DFT results

We ran r2SCAN on Kᵢ in ordered Cd₀.₈Zn₀.₂O in R3m and found that its volume change on inserting one K atom is 25.0 Å^3 and its total magnetic moment of the cell with one extra K atom relative to the pristine cell is 0.00 μB. We ran r²SCAN+rVV10 on a Ba₃Sr₄O₇(011̄14) slab in R3̄m (atoms: as cut) and found that its ionisation energy I at the semilocal level is 4.21 eV and its depth of the conduction band minimum below the vacuum level in semilocal DFT is 1.21 eV. When Hf₃SnO₈ in P2 is calculated with G₀W₀@r²SCAN, before the exciton, the calculated G0W0 band gap without excitonic effects is 6.05 eV. We ran r2SCAN on a Ba₂SrTeO₆(110) slab in Fm3̄m and found that its surface formation energy is 1.13 J/m². When interstitial H in LuAg4 in I4/m is calculated with r2SCAN (remark: in a cell of 10 atoms), the H binding energy (one added atom) is -0.17 eV and the volume change on inserting one H atom is 2.7 Å^3. When LaCu₄AsP₂ in P4/nmm is calculated with r2SCAN, the mass density is 6.90 g/cm3, the energy relative to competing phases is 39 meV per atom, the cohesive energy is 4.17 eV per atom and the DOS(EF) is 0.15 per eV per atom. We ran r²SCAN+rVV10 on FeNbSe₃ in P3̄1c and found that its maximum local moment m_max is 3.31 μB, its magnetic polarization J is 0.07 T, its magnitude of the spin polarization at the Fermi level is 13 % and its lowest energy among non-FM spin configurations, referenced to FM is -82 meV per magnetic atom. We ran r2SCAN on a Cd₂Sb₂O₇(111) slab in Fd3̄m (remark: may be polar) and found that its surface formation energy is 1.60 J/m². When a Ta₂Mn₃Ru(101̄0) slab in P6₃/mmc is calculated with RPBE, the oxygen adsorption energy calculated with the RPBE functional is -2.47 eV, the nitrogen adsorption energy calculated with the RPBE functional is -2.27 eV and the nitrogen adsorption energy minus oxygen adsorption energy calculated with the RPBE functional is 0.195 eV. We ran r2SCAN on a Zn₁₆HfTi₇O₃₂(021) slab in C2/m and found that its surface formation energy is 1.08 J/m². We ran r²SCAN+rVV10, against HSE06's band edges on Fe_Cd in Ag₂CdSnSeS₃ in Cm and found that its donor ionization energy ΔED from the conduction band edge is 0.78 eV, its deepest defect energy level (above the VBM or below the CBM, whichever is closer) is 0.35 eV, its defect emission peak energy is 0.65 eV and its classical barrier for nonradiative carrier capture is 0.83 eV. When HfSe₃ in P2₁/m is calculated with r²SCAN+D4, the shear modulus G is 22 GPa and the Young's modulus E is 54 GPa.